First-principles data

According to vdW-DF2, AsBaMoO₆ [P312, no. 149] has a total magnetic moment per atom of 0.00 μ_B/atom.
According to DFT (PBEsol), Ba₂CCl₂N₂ [C2/m, no. 12] has a CBM effective mass of 0.48 m0.
According to DFT (PBEsol), SiGe [P-6m2] has a softest optical mode frequency at q = 0 (negative if unstable) of 66.98 cm⁻¹, a lattice thermal conductivity κ⊥ (normal to c) at room temperature of 79.86 W m-1 K-1 and an average lattice thermal conductivity of the isotopically pure crystal at room temperature of 85.76 W m-1 K-1.
According to HSE06+BSE, CsRbLi2I4 [Imm2] has a RI at 589 nm (incl. excitons) of 1.977.
According to DFT (PBEsol), TaNb3C2Sb2 [P3m1] has a softest optical mode frequency at q = 0 (negative if unstable) of 77.28 cm⁻¹.
At the DFT (PBEsol) level, CaMnF6 [R-3] (+1.5% biaxial strain in the (0001) plane) (remark: doubtful: two programs disagree under PBEsol) shows a cell volume per atom of 15.1 Å³/atom.
According to BLYP, NaTl-type lithium aluminide (+1.5% equibiaxial strain in (110)) has a D(E) averaged from about 0.2 eV below to about 0.2 eV above EF of 0.178 states/eV per atom, an avg. Fermi velocity vF of 5.311 10⁵ m/s, a strain energy Es of 2.230 meV/atom and an average of the two in-plane principal stresses (tension taken as positive) of 1.447 GPa.
According to HSE06 hybrid DFT, LiNSr₂Te [P4/mmm, no. 123] (remark: doubtful: it includes the strain energy of another functional's geometry) has a formation enthalpy of -1.06 eV per atom.
According to HSE06 hybrid DFT, Zr₂NbNi₂ intermetallic [Immm, no. 71] has a softest optical mode frequency at q = 0 (negative if unstable) of 114.3 cm⁻¹.
At the r2SCAN+D3(BJ) level, Si3GeS4Se4 [Imm2] shows a mean nearest-neighbour (NN) distance of germanium for a coordination number of 4 of 2.290 Å.
At the rVV10 level, SiGeS2Se2 [C2/m] shows an a-axis length of 6.059 Å, a cell parameter along the b axis of 3.487 Å, a lattice parameter c of 12.11 Å, a crystal density of 4.191 g/cm3, a mean distance to the closest neighbouring atom of 2.481 Å and a mean nearest-neighbour (NN) distance of silicon for a coordination number of 6 of 2.398 Å.
At the r2SCAN meta-GGA level, the magnesium zinc mercury oxide Mg₂Zn₃HgO₆ [C2, no. 5] shows a direction-averaged hole mass mh (harmonic mean) of 1.079 m0.